Simulation summary

When the band of the twist of SiH2 bonded to N and O (one mode per cell) at the reacting site before the step O-H* + O-SiH2(NEt2)* → (O)2SiH2* + HNEt2 (earlier: SiH2(NEt2)2 binds at O-H and loses NEt2 as HNEt2) on amorphous InGaZnO4 with 6.9 OH/nm² (1.2 nm² cell) is calculated with DFT (PBEsol) (remark: not checked against measurements; one small patch, and a learned potential made the glass), the surface-normal component of the infrared intensity per cell is 0.9 km/mol. We ran rev-vdW-DF2 on an ordered monolayer of the carboxylic acid C13H26O2 (R-COOH → RCOO* + ½ H2, R = dodecyl) on bare Pt(111) (3.75 molecules per nm², 1 per cell) (remark: this kind of calculation missed its lab check) and found that its monolayer thickness d between the uppermost atoms of the uncoated substrate and of the molecules, neglecting H is 12.6 Å. When an excess Co atom in non-crystalline MgSiO3 (charge +2, mean over cells' lowest sites) is calculated with r2SCAN meta-GGA (remark: this method missed its lab check; a learned potential made the glass), the nearest-neighbour distance from Co is 1.97 Å. When the reaction Al(acac)(CH3)2* → Al(acac)(CH3)* + CH3* on Al/Ru-terminated RuAl(110) (acac: acetylacetonate) is calculated with r2SCAN+rVV10//rev-vdW-DF2 (remark: the same calculation in rev-vdW-DF2 missed its lab check; the slab's lower magnetic state isn't used), the Ea from the adsorbed reactant is 0.06 eV and the energy of the activated complex relative to the reactant in the gas phase is -2.61 eV. We ran HSE06 hybrid DFT on F on O's site in amorphous In-Ga-Zn oxide (In:Ga:Zn = 1:1:2) (at an O site originally bonded to In at 2.04 Å, Zn at 2.07 Å, Zn at 2.10 Å, In at 2.17 Å, Fermi level at the conduction band minimum, against ½F2 and ½O2) (remark: a learned potential made the glass; not checked against measurements; one site in one model) and found that its formation energy of the defect in the +1 charge state is -1.23 eV. When the Ni interstitial (Ni_i) in beta-Ga2O3 (charge +2, 2 unpaired electrons) is calculated with DFT (PBEsol), the minimum nickel–oxygen separation r_min is 1.91 Å, the spring constant for stretching between nickel and the closest oxygen atom is 9.4 eV/Å², the d(Ni–O) for the 2nd–3rd nearest O atoms is 1.98 Å, the Ni–O stretching force constant for the 2nd to 3rd nearest O atoms is 6.2 eV/Å², the nickel–oxygen separation for the 4th to 5th closest neighbouring oxygen atoms is 2.09 Å and the radial spring constant between nickel and the 4th to 5th closest oxygen atoms is 2.6 eV/Å². When a triangular 10-atom Ti island on the (0001) surface of Ti in P63/mmc, hexagonal (unreconstructed, one layer high on the crystal's own sites, 6×6 cell, bounded by A steps (square microfacets)) is calculated with DFT (PBEsol), the energy gain upon relaxation is 1.51 eV, the average bond length in the island is 2.822 Å and the average elevation Δz above the pristine terrace is 2.21 Å. When the Y-H pair (Y_Hf–H_i) in monoclinic HfO2 (charge +1, spin 1/2, about C1 symmetry, nucleus: O with 3 Hf at 2.06 to 2.16 Å, 2.64 Å from the atom with the most spin) is calculated with DD-PBE0 on HSE06 geometries, the ¹⁷O isotropic hyperfine coupling constant is -14.0 MHz, the anisotropic ¹⁷O hyperfine coupling constant b (A∥ = a + 2b) is -15.4 MHz, the ¹⁷O nuclear quadrupole coupling e²Qq/h is -1.43 MHz and the integrated spin magnetization in the atom's Voronoi volume is 0.091 electrons.